Calculated properties

Compound, Symmetry, System, Functional, Remark, Result
wurtzite BeO, #186, erbium substitutional on beryllium (Er_Be), G₀W₀@r²SCAN + r²SCAN relaxation energies, an unsure finite-size correction; a charge may not be stable; the host's gap may be too narrow; the carriers probably lie mostly on the host's atoms; not converged with the cell's size; not checked against measurements; 4f levels left out, transition level above valence band (-2/-3) 9.80 eV
bare InSb(110), -, "reaction AsH2C(CH3)3(g) → AsHC(CH3)3* + H* (dissociative adsorption; AsHC(CH3)3 goes to the In atom and H to the Sb atom) at two bonded surface atoms (bare In and bare Sb), surface supercell of 1.80 nm²", r²SCAN+rVV10, -, zero-point correction to the activation barrier (from the adsorbed state) -0.11 eV; zero-point correction to the transition-state energy (relative to the separated reactants) -0.10 eV; zero-point correction to the adsorption energy before reaction 0.01 eV; zero-point correction to the reaction energy (from the separated reactants to the product) -0.04 eV
"initially bare 4H-SiC(11-20), after adsorbing 11.2 HF per nm²", -, "removal of one surface atom as SiF4(g), 1.07 nm² cell", RPBE//r²SCAN+rVV10, "not checked against measurements; a rebuilt layer, which a real surface needn't reach; an upper bound", "removal energy (at the easiest site found, with any ligands taken from the surface) 2.16 eV"
the reaction SiH3N(CH3)2* → N(CH3)2* + SiH3* on Ni/Si-terminated NiSi(111) precovered with 1.9 dmap per nm², -, "1.54 nm² cell, dmap: 1-dimethylamino-2-propoxide", rev-vdW-DF2, this method missed its lab check on clean surfaces' barriers; an adsorbed state may be short-lived; the layer has a lower arrangement that the search missed, activation barrier from the adsorbed reactant 0.37 eV
α-cristobalite SiO2(101) with a single-silanol surface concentration of 4.9 × 10¹⁴ cm⁻², -, "reaction O-AlH2(NMe3)* + NH3 → O-AlH(NH2)(NMe3)* + H2 (co-reactant's ligand exchange; following O-H* + AlH3(NMe3) → O-AlH2(NMe3)* + H2; the grafted Al is bonded to one O of the surface), simulation cell of area 1.63 nm²", r²SCAN+rVV10, -, lower bound on the transition state's imaginary frequency 500 cm-1
monoclinic ZrO2, -, "gallium–fluorine defect pair (Ga_Zr–F_i), charge -2, on the O site with 3 Zr at 2.05 to 2.16 Å, atom: Ga with 5 O at 1.91 to 2.30 Å, part of the defect", HSE06 ΔSCF on r²SCAN geometries, "such values missed their lab check, which had only other elements", core-level Ga 2p binding-energy shift (relative to Ga on Zr's site at charge -1) 0.02 eV
interstitial Ir in amorphous GeSe, -, "most stable site in each amorphous cell, cell-averaged", PBEsol on r²SCAN geometries, not checked against measurements; a learned potential made the glass; inside a band, transition level above valence band (+3/+1) -0.05 eV
a-Al2SiO5, -, "reaction Al-O + NH3 → Al-NH2 + H-O of one molecule with one Al-O bond, local geometry of one site selected for a low transition state: Al–O 1.7 Å, Al–O–Al 126°, 4 O nearest neighbours at the attacked Al, 2 Al at the leaving O", PBE0-D3(BJ) on r²SCAN+rVV10 geometries, a learned potential made the glass; the attacked bond doesn't fully break, calculated gap of the cell at Γ (at the transition state) 6.52 eV; calculated gap of the cell at Γ (in the product) 6.64 eV
gaseous InMeEt, -, name: ethyl(methyl)indium, binary-encounter-Bethe (BEB) theory on G0W0 levels//ωB97X-D3(BJ), not checked against measurements, "electron-impact ionization rate coefficient (Maxwellian electrons, kT = 2 eV) 9.7e-16 m³/s; electron-impact ionization rate coefficient (Maxwellian electrons, kT = 3 eV) 5.2e-15 m³/s; electron-impact ionization rate coefficient (Maxwellian electrons, kT = 5 eV) 2.6e-14 m³/s; electron-impact ionization rate coefficient (Maxwellian electrons, kT = 10 eV) 1.1e-13 m³/s"
wurtzite GaN, #186, "lithium–manganese defect pair (Li_Ga–Mn_Ga), charge -2, spin 2, about Cs symmetry, nucleus: N with 1 Mn at 1.85 Å, 2 Ga at 1.89 Å and 1 Li at 2.16 Å, 1.85 Å from the atom with the most spin", PBEsol on HSE06 geometries, -, isotropic ¹⁴N hyperfine coupling a 1.68 MHz; axial ¹⁴N hyperfine coupling b (A∥ = a + 2b) -1.91 MHz; quadrupole coupling eQVzz/h of ¹⁴N -1.18 MHz; net spin on the atom (in its Voronoi cell) 0.000 electrons
one HCl molecule on free-standing monolayer h-BN with a 13-atom hole (the three rings about one B) whose 9 rim atoms each carry one H, -, -, RPBE-D3(0) on r²SCAN+rVV10 geometries, "r2SCAN+rVV10 missed its lab check on the few such cases measured; partly strain, at r2SCAN+rVV10's lattice constant", barrier to pass through the sheet from its physisorption well 0.034 eV
low-density a-InGaZnO4 (ρ = 4.75 g/cm³), -, "O atom (bonded to 1 In, 2 Ga and 1 Zn; to 1 In and 2 Ga without the defect; 2.68 Å from the defect) at an O vacancy (charge +2; the missing O was bonded to 2 Ga and 2 Zn; nearest metals Ga at 1.7 Å, Zn at 2.1 Å, Ga at 2.5 Å, Zn at 2.7 Å and Ga at 3.1 Å)", DFT (r2SCAN), such values missed their lab check; a learned potential made the glass; includes a lasting rearrangement of the glass, quadrupole coupling C_Q of ¹⁷O 5.01 MHz; field-gradient asymmetry η 0.33
"indium zinc oxide (amorphous, 1 In per 2 Zn)", -, "O atom (bonded to 2 In and 2 Zn; to 1 In and 2 Zn without the defect; 3.96 Å from the defect) at an O vacancy (charge +2; the missing O was bonded to 1 In and 3 Zn; nearest metals Zn at 2.0 Å, Zn at 2.1 Å, Zn at 2.5 Å, In at 2.8 Å and In at 2.9 Å)", DFT (r2SCAN), such values missed their lab check; a learned potential made the glass; includes a lasting rearrangement of the glass, quadrupole coupling C_Q of ¹⁷O 1.42 MHz; field-gradient asymmetry η 0.69
reaction AlH3(N(CH3)3)* → AlH3* + N(CH3)3* on Rh(111) precovered with 1.9 acac per nm², -, "1.57 nm² cell, acac: acetylacetonate", rev-vdW-DF2, "this method missed its lab check on clean surfaces' barriers; the barrier may be too high, as the path starts above the reactants' lowest state; only an estimate, as no saddle converged", energy of the transition state relative to the gas-phase reactant -1.49 eV
As on Si's site near the interface of SiO2 on Si0.75Ge0.25(001) strained to Si, -, "1.2 Å into the amorphous SiO2 from interface 1, at a site bonded to 4 O, Fermi level at the VBM of Si0.75Ge0.25, against grey As and Si", HISS, one site in one model; includes a wider rearrangement of the stack; not checked against measurements, formation energy (charge +1) 5.33 eV; formation energy (charge 0) 5.78 eV
OH⁻ attack on a WO2(OH)-OWO2OH cluster representing WO3 with W–O bond rupture in aqueous medium, -, "1 M etchant, +3 explicit H2O, hydrolytic cleavage", ωB97M-V/SMD//B3LYP-D4, "this method missed its lab check; the vibrations don't confirm a saddle; includes the metal's uptake of water; the metal may hold too few waters; forms with a further bridge, which can be much lower, were left out", "Gibbs energy of the transition state relative to the separated reactants (W-O breaks, 25 °C) -82.9 kJ/mol"